r2SCAN meta-GGA run on LuHCl, neutral point defect V_H in a sheet, 24-atom cell (remark: doubtful) finished: workfunction = 3.71 eV
r2SCAN meta-GGA run on LaPdSi [I41md], (100) face, 8.5 Å film finished: workfunction = 3.25 eV
DFT-LDA run on YHfSb [P4/nmm], (001) face, 8.1 Å film (remark: doubtful) finished: workfunction = 2.11 eV
mBEEF run on Au3In2Bi2 [C2/m], (110) face, 12.2 Å film (remark: doubtful: the cells may differ in a second way, such as a distortion that only some of them made, so their differences needn't come from the stated change) finished: workfunction = 4.22 eV
SOGGA run on SrRh2Ga2 [I4/mmm], (100) face, 6.5 Å film finished: workfunction = 3.73 eV
DFT (PBEsol) run on MgScPtAu [F-43m], (110) surface, 9.2 Å film finished: workfunction = 3.95 eV
DFT (PBEsol) run on LaFeCN [P4/nmm], (100) face, 7.2 Å film finished: workfunction = 3.01 eV
r2SCAN meta-GGA run on VB [Pnma], (001) surface, 8.5 Å film finished: workfunction = 4.32 eV
r2SCAN meta-GGA run on EuIn4, (110) film, about 9 Å thick, with Mg for the outermost In finished: workfunction = 3.26 eV
r2SCAN meta-GGA run on Ag7In6 [R-3m], (10-11) face, 9.6 Å film finished: workfunction = 4.24 eV
DFT (PBEsol) run on Y3RuGa3Ge2 [P-62m], (10-10) surface, 6.0 Å film finished: workfunction = 3.40 eV
HSE06 hybrid DFT run on Hf2TaSe6, neutral point defect Ta_Hf in a sheet, 36-atom cell finished: workfunction = 5.14 eV
r2SCAN+D4+SOC run on CuGa2Te4 [I-42m], (101) face, 15.5 Å film finished: workfunction = 5.30 eV
DFT (PBEsol) run on ScTi2Ga4 [I4/mmm], (101) face, 4.2 Å film finished: workfunction = 4.40 eV
DFT (PBEsol) run on Ta3WMo2, film with its surfaces parallel to the (100) planes, about 9 Å thick (on the ordered crystal's own axes), with Nb for the outermost Mo finished: workfunction = 4.86 eV
HSE12s run on Y2Zn2Al, film with its surfaces parallel to the (100) planes, about 10 Å thick (on the ordered crystal's own axes), with Sc for the outermost Y finished: workfunction = 3.25 eV
HSE06 hybrid DFT run on Nb2Se [C2/m], (100) face, 13.9 Å film finished: workfunction = 3.94 eV
HSE06 hybrid DFT run on Sc5TiIn6 [Immm], (001) surface, 13.3 Å film finished: workfunction = 3.92 eV
MS-B86bl run on PtPd3Ag2, film with its surfaces parallel to the (001) planes, about 8 Å thick (on the ordered crystal's own axes) finished: workfunction = 4.60 eV
HSEsol run on PtPd4Cu4 [I4/mmm], (001) face, 5.6 Å film finished: workfunction = 5.03 eV
BLYP run on Nb4O5 [P42/nmc], (001) face, 9.6 Å film (remark: doubtful) finished: workfunction = 3.53 eV
HSE12s+SOC run on SrScP, (100) film, about 10 Å thick (on the ordered crystal's own axes), with Sn for the outermost Sc finished: workfunction = 3.21 eV
DFT (PBEsol) run on Sc2Si3 [Fdd2], (100) face, 6.7 Å film finished: workfunction = 3.67 eV
HSE06 hybrid DFT run on MnFe2PdNi2 [P4/mmm], (110) face, 5.5 Å film finished: workfunction = 4.46 eV
vdW-DF2 run on dibismuth tetroxide [C2/c], (001) face, 14.6 Å film finished: workfunction = 6.85 eV
DFT (PBEsol) run on TaNb3C2N2 [P-6m2], (11-20) face, 6.0 Å film finished: workfunction = 4.07 eV
DFT-LDA run on TaSi2C3 [P3m1], (11-20) surface, 8.5 Å film finished: workfunction = 4.59 eV
HSE06 hybrid DFT run on LaZr2Ir2 [I4/mmm], (100) surface, 4.5 Å film finished: workfunction = 3.19 eV
DFT (PBEsol) run on BaPd2Ge [P63/mmc], (11-20) face, 6.6 Å film finished: workfunction = 3.22 eV
DFT (PBEsol) run on L12 CrPt3 [Pm-3m], (111) face, 6.7 Å film finished: workfunction = 5.44 eV
DFT (PBEsol) run on Zr4Sb2AsP [P-3m1], (11-20) surface, 3.8 Å film finished: workfunction = 4.65 eV
DFT-LDA run on CuAuSn [I4/mmm], (100) face, 6.1 Å film (remark: doubtful: the k-mesh, or the interpolation on it, may be too coarse) finished: workfunction = 4.65 eV